Simulation summary

r2SCAN with HSE06 band edges gives nitrogen substituting for oxygen (NO) in monoclinic Sm(IO<sub>3</sub>)<sub>3</sub> (space group P2<sub>1</sub>/c) (site 4e at 0.36 0.66 0.05) a number of unpaired spins in charge state +3 of 0.00, a number of unpaired spins in charge state +2 of 1, a number of unpaired spins in charge state +1 of 0.00, a number of unpaired spins in charge state 0 of 1 and a number of unpaired spins in charge state -1 of 0.00.

r2SCAN with HSE06 band edges gives a vacancy on the oxygen sublattice (VO) in orthorhombic HfSnO<sub>4</sub> (space group Cmmm) (site 4i at 0 0.31 0) a number of unpaired spins in charge state +2 of 0.00, a number of unpaired spins in charge state +1 of 1, a number of unpaired spins in charge state 0 of 0.00 and a number of unpaired spins in charge state -1 of 1.

r2SCAN+rVV10 with HSE06 band edges predicts that a vacancy on the cadmium sublattice (VCd) in trigonal ordered Cd<sub>0.5</sub>Zn<sub>0.5</sub>Te (space group P3m1) has a number of unpaired spins in charge state -1 of 1 and a number of unpaired spins in charge state -2 of 0.00.

r2SCAN+rVV10 with HSE06 band edges gives antimony substituting for tin (SbSn) in monoclinic ordered SnTe<sub>0.5</sub>S<sub>1.5</sub> (space group C2/m) (site 4g at 0 0.25 0) a number of unpaired spins in charge state +1 of 0.00, a number of unpaired spins in charge state 0 of 1 and a number of unpaired spins in charge state -1 of 0.00.

r2SCAN with HSE06 band edges predicts that Sr on Ag's site in Ag2Mo2O7 (space group P-1) (site 2i at 0.23 0.73 0.54) (remark: further charges may be stable) has a number of unpaired spins in charge state +1 of 0.00 and a number of unpaired spins in charge state 0 of 1.

r2SCAN with HSE06 band edges gives a native zirconium interstitial (Zr<sub>i</sub>) in triclinic La<sub>4</sub>Zr<sub>3</sub>O<sub>12</sub> (space group P1) a number of unpaired spins in charge state +4 of 0.00, a number of unpaired spins in charge state +3 of 1, a number of unpaired spins in charge state +2 of 2, a number of unpaired spins in charge state +1 of 3, a number of unpaired spins in charge state 0 of 2 and a number of unpaired spins in charge state -1 of 1.

r2SCAN with HSE06 band edges gives Mo on Nb's site in Nb2Pd3Se8 (space group Pbam) (remark: further charges may be stable) a number of unpaired spins in charge state +1 of 0.00 and a number of unpaired spins in charge state 0 of 1.

r2SCAN with HSE06 band edges predicts that hafnium substituting for lanthanum (HfLa) in tetragonal La<sub>2</sub>Pd<sub>2</sub>O<sub>5</sub> (space group P4<sub>2</sub>/m) (remark: further charges may be stable) has a number of unpaired spins in charge state +1 of 0.00 and a number of unpaired spins in charge state 0 of 1.